tetragonal BaCuAl₆ (P4/mmm) by PET-OMAD-S (machine-learned potential) -> lowest zone-centre optic mode frequency (negative when imaginary) 60.28 1/cm
trigonal HfZr₃Se₆Te₂ (P3m1), biaxial ε_∥ = -0.75%, (0001) plane by rev-vdW-DF2 -> N(E) within ~0.4 eV of E_F 0.241 states/eV per atom
trigonal Ca₃Cu₂Zn₂P₄ (P-3m1) by HISS -> calculated direct band gap 1.443 eV
orthorhombic WMoSiN (Pmm2) by GGA-PBEsol -> N(E) within ~0.2 eV of E_F 0.415 states/eV per atom, ⟨v_F⟩ 3.757 10⁵ m/s, arithmetic mean of the Voigt and Reuss shear moduli 98.91 GPa, modulus of elasticity (Hill average) 264.3 GPa, isotropically averaged Drude plasma energy 4.106 eV, product of resistivity and electron mean free path, averaged over directions 13.99 10⁻¹⁶ Ω m²
γ′-TiCo₃, biaxially strained by +1.5% in the (001) plane, cell otherwise fixed by r²SCAN (remark: doubtful) -> net spin moment 0.7 μB/atom
LaPt4Ag (F-43m) by GGA-PBEsol -> K_0 181 GPa
trigonal Mg₆TeS₅ (P31m) by GGA-PBEsol -> K_0 53 GPa
WCo3Si4 (R3) by GGA-PBEsol -> lowest zone-centre optic mode frequency (negative when imaginary) 129.5 1/cm
monoclinic Rb₂H₂Se (C2/c), using the Rb₂H₂Te cell parameters by HSE -> calculated energy band gap 3.4 eV
CoGe2 (I4/mcm) by r²SCAN -> N(E) within ~0.4 eV of E_F 0.420 states/eV per atom
orthorhombic Be₂Zn₂STe₃ (Pmm2) by BLYP+D4 -> calculated energy band gap 1.7 eV
rhombohedral InBNP (R3m), at a pressure of 5 GPa by r²SCAN -> calculated energy band gap 0.4 eV
cubic Cs₂SrCdCl₆ (Fm-3m), biaxial ε_∥ = -0.8%, (110) plane by GGA-PBEsol -> strain energy 0.563 meV atom⁻¹, mean in-plane normal stress in the tension-positive convention -0.363 GPa
trigonal elemental selenium (P3₁21), biaxial ε_∥ = -1.5%, (10-10) plane by rVV10 -> lowest zone-centre optic mode frequency (negative when imaginary) 116.0 1/cm
tetragonal Sr₂BaGa (P4mm) by r²SCAN+SOC -> average volume per atom 44 Å³/atom
tetragonal MnCuZn₆ (P4/mmm), biaxial ε_∥ = -1%, (001) plane by r²SCAN+rVV10 -> net spin moment 0.4 μB/atom